[LAK on r2SCAN geometries] amorphous InGaZnO4 (cooled at 3 K/ps), Ga atom (neighbours O at 1.79, 1.84, 1.89 and 1.95 Å; H at 2.09 Å; nearest metal Ga at 2.90 Å; 2.09 Å from the defect) at interstitial H (charge 0; as H on metal; nearest metals Zn at 1.8 Å, Ga at 2.1 Å, Ga at 2.4 Å, Ga at 2.6 Å and Ga at 3.3 Å) (remark: a learned potential made the glass; the structure isn't a minimum in HSE06; the isotropic part lacks core polarization; this form is never the stable one in HSE06): isotropic ⁶⁹Ga hyperfine coupling = -97.0 MHz, principal ⁶⁹Ga hyperfine value (smallest in size) = -92.0 MHz, principal ⁶⁹Ga hyperfine value (middle in size) = -99.0 MHz, principal ⁶⁹Ga hyperfine value (largest in size) = -100 MHz
[DFT-r2SCAN] Si-I, pair made of a Sb substitutional and a C interstitial defect, charge +1, Cs symmetry, atom: the defect's C, with 3 Si as neighbours: single-atom (Einstein) wavenumber (stiffest axis, with all other atoms held) = 895 cm-1, single-atom (Einstein) wavenumber (middle axis, with all other atoms held) = 835 cm-1, single-atom (Einstein) wavenumber (softest axis, with all other atoms held) = 185 cm-1